Computed values

rVV10 run on TeOBr₂I₂ [C2/m], in the unit cell of WOBr₂I₂ finished: frequency of the lowest Γ-point optical mode (negative values denote imaginary frequencies) = -77.04 cm⁻¹